ordered Sr1.5Ca0.5Pt2Ga (No. 5) | r²SCAN | average nearest-neighbor distance around Ca (CN = 15): 3.435 angstrom | average nearest-neighbor distance around Sr (CN = 15): 3.442 angstrom